{"formula": "the gas-phase dissociation Fe(C2H4)(CO)3 → Fe(CO)3 + C2H4", "xc": "PBE0-D3(BJ)//ωB97X-D3(BJ)", "remark": "not checked against measurements; a ground state's spin is unsure", "bond dissociation energy (BDE) at 0 K [eV]": 1.18}
{"formula": "gas-phase dissociation Nb(vinyl)F4 → Nb(vinyl)F3 + F", "xc": "PBE0-D3(BJ)//ωB97X-D3(BJ)", "remark": "not checked against measurements", "bond dissociation energy (BDE) at 0 K [eV]": 5.17}
{"formula": "gas-phase dissociation AlF3(OMe2) → AlF2(OMe2) + F", "xc": "CCSD(T)//ωB97X-D3(BJ)", "remark": "not checked against measurements", "bond dissociation energy (BDE) at 0 K [eV]": 7.20}
{"formula": "dissociation of AuBr2 into AuBr and Br in the gas phase", "xc": "B2GP-PLYP-D3(BJ)//ωB97X-D3(BJ)", "remark": "not checked against measurements", "bond dissociation energy (BDE) at 0 K [eV]": 2.19}
{"formula": "the gas-phase dissociation ZrCpF → ZrCp + F", "xc": "PBE0-D3(BJ)//ωB97X-D3(BJ)", "remark": "not checked against measurements; a ground state's spin is unsure", "bond dissociation energy (BDE) at 0 K [eV]": 6.70}
{"formula": "cleavage of the AsH–OH bond in gas-phase AsH(OH)", "xc": "r2SCAN-D4//ωB97X-D3(BJ)", "remark": "not checked against measurements", "bond dissociation energy (BDE) at 0 K [eV]": 3.23}
{"formula": "the gas-phase dissociation CH2(SiMe3)2 → (CH3)3SiCHSi(CH3)3 + H", "case": "parent molecule: bis(trimethylsilyl)methane", "xc": "B2GP-PLYP-D3(BJ)//ωB97X-D3(BJ)", "remark": "not checked against measurements", "bond dissociation energy (BDE) at 0 K [eV]": 4.10}
{"formula": "dissociation of NbF5(PH3) into NbF4(PH3) and F in the gas phase", "xc": "ωB97M-V//ωB97X-D3(BJ)", "remark": "not checked against measurements", "bond dissociation energy (BDE) at 0 K [eV]": 5.23}
{"formula": "gas-phase dissociation InMe2(OCH2CF3) → InMe(OCH2CF3) + CH3", "xc": "PBE0-D3(BJ)//ωB97X-D3(BJ)", "remark": "not checked against measurements", "bond dissociation energy (BDE) at 0 K [eV]": 2.57}
{"formula": "dissociation of TaCl2Br2 into TaClBr2 and Cl in the gas phase", "xc": "B2GP-PLYP-D3(BJ)//ωB97X-D3(BJ)", "remark": "not checked against measurements; a ground state's spin is unsure", "bond dissociation energy (BDE) at 0 K [eV]": 4.55}
{"formula": "gas-phase dissociation In(EtCp)Me2 → In(EtCp)Me + CH3", "xc": "ωB97M-V//ωB97X-D3(BJ)", "remark": "not checked against measurements", "bond dissociation energy (BDE) at 0 K [eV]": 2.57}
{"formula": "the gas-phase dissociation Rh(acac)(C4H6) → Rh(acac) + 1,3-C4H6", "case": "acac: acetylacetonato, ligand: butadiene", "xc": "PBE0-D3(BJ)//ωB97X-D3(BJ)", "remark": "not checked against measurements; a ground state's spin is unsure", "bond dissociation energy (BDE) at 0 K [eV]": 3.11}
{"formula": "gas-phase dissociation Hf(NEtMe) → Hf + NEtMe", "xc": "B2GP-PLYP-D3(BJ)//ωB97X-D3(BJ)", "remark": "not checked against measurements; an atom's spin-orbit lowering may be too small", "bond dissociation energy (BDE) at 0 K [eV]": 4.00}
{"formula": "gas-phase dissociation Ir(MeCp)(chd) → Ir(chd) + MeCp", "case": "chd: 1,3-cyclohexadiene", "xc": "B2GP-PLYP-D3(BJ)//ωB97X-D3(BJ)", "remark": "not checked against measurements", "bond dissociation energy (BDE) at 0 K [eV]": 5.72}
{"formula": "gas-phase dissociation In(C5Me5)Me2 → InMe2 + C5Me5", "xc": "PBE0-D3(BJ)//ωB97X-D3(BJ)", "remark": "not checked against measurements", "bond dissociation energy (BDE) at 0 K [eV]": 2.18}
{"formula": "cleavage of the Cu(CO)–CO bond in gas-phase Cu(CO)2", "xc": "r2SCAN-D4//ωB97X-D3(BJ)", "remark": "not checked against measurements", "bond dissociation energy (BDE) at 0 K [eV]": 1.59}
{"formula": "the gas-phase dissociation InH2(AsH3) → InH2 + AsH3", "xc": "B2GP-PLYP-D3(BJ)//ωB97X-D3(BJ)", "remark": "not checked against measurements", "bond dissociation energy (BDE) at 0 K [eV]": 0.32}
{"formula": "gas-phase dissociation Si(CH2Ph)F3 → SiF3 + CH2Ph", "xc": "r2SCAN-D4//ωB97X-D3(BJ)", "remark": "not checked against measurements", "bond dissociation energy (BDE) at 0 K [eV]": 3.41}
{"formula": "dissociation of SnBrI into SnI and Br in the gas phase", "xc": "PBE0-D3(BJ)//ωB97X-D3(BJ)", "remark": "not checked against measurements", "bond dissociation energy (BDE) at 0 K [eV]": 3.30}
{"formula": "gas-phase dissociation Cu(OH)(Me-amd) → Cu(Me-amd) + OH", "case": "Me-amd: N,N'-dimethylacetamidinato", "xc": "r2SCAN-D4//ωB97X-D3(BJ)", "remark": "not checked against measurements", "bond dissociation energy (BDE) at 0 K [eV]": 3.59}
{"formula": "gas-phase dissociation AlMe(SMe) → AlMe + SMe", "xc": "PBE0-D3(BJ)//ωB97X-D3(BJ)", "remark": "not checked against measurements", "bond dissociation energy (BDE) at 0 K [eV]": 2.44}
{"formula": "gas-phase dissociation RuCp(SiH3)(CO)2 → Ru(SiH3)(CO)2 + Cp", "xc": "PBE0-D3(BJ)//ωB97X-D3(BJ)", "remark": "not checked against measurements", "bond dissociation energy (BDE) at 0 K [eV]": 4.54}
{"formula": "gas-phase dissociation Sn(iPr)(NMe2)2 → Sn(NMe2)2 + iPr", "xc": "r2SCAN-D4//ωB97X-D3(BJ)", "remark": "not checked against measurements", "bond dissociation energy (BDE) at 0 K [eV]": 0.57}
{"formula": "gas-phase dissociation AsH(tBu) → As(tBu) + H", "xc": "ωB97M-V//ωB97X-D3(BJ)", "remark": "not checked against measurements", "bond dissociation energy (BDE) at 0 K [eV]": 2.93}
{"formula": "the gas-phase dissociation IrCl(PF3) → Ir(PF3) + Cl", "xc": "PBE0-D3(BJ)//ωB97X-D3(BJ)", "remark": "not checked against measurements", "bond dissociation energy (BDE) at 0 K [eV]": 3.47}
{"formula": "the gas-phase dissociation SiCl3(NHtBu) → SiCl2(NHtBu) + Cl", "xc": "PBE0-D3(BJ)//ωB97X-D3(BJ)", "remark": "not checked against measurements", "bond dissociation energy (BDE) at 0 K [eV]": 4.63}
{"formula": "gas-phase dissociation GaH2(OtBu) → GaH(OtBu) + H", "xc": "B2GP-PLYP-D3(BJ)//ωB97X-D3(BJ)", "remark": "not checked against measurements", "bond dissociation energy (BDE) at 0 K [eV]": 3.26}
{"formula": "the gas-phase dissociation GaH2(NH3) → GaH(NH3) + H", "xc": "ωB97M-V//ωB97X-D3(BJ)", "remark": "not checked against measurements", "bond dissociation energy (BDE) at 0 K [eV]": 1.91}
{"formula": "gas-phase dissociation Mo(NtBu)2Cl2 → Mo(NtBu)Cl2 + NtBu", "xc": "r2SCAN-D4//ωB97X-D3(BJ)", "remark": "not checked against measurements; the double hybrid and the other functionals disagree", "bond dissociation energy (BDE) at 0 K [eV]": 4.47}
{"formula": "dissociation of HOI into IO and H in the gas phase", "xc": "PBE0-D3(BJ)//ωB97X-D3(BJ)", "remark": "not checked against measurements", "bond dissociation energy (BDE) at 0 K [eV]": 3.97}
{"formula": "gas-phase dissociation CH2NMe2 → CH3N(CH)CH3 + H", "case": "parent molecule: dimethylaminomethyl radical", "xc": "r2SCAN-D4//ωB97X-D3(BJ)", "remark": "not checked against measurements", "bond dissociation energy (BDE) at 0 K [eV]": 3.19}
{"formula": "gas-phase dissociation Ru(CO)4(NCMe) → Ru(CO)3(NCMe) + CO", "case": "NCMe: acetonitrile", "xc": "ωB97M-V//ωB97X-D3(BJ)", "remark": "not checked against measurements", "bond dissociation energy (BDE) at 0 K [eV]": 1.09}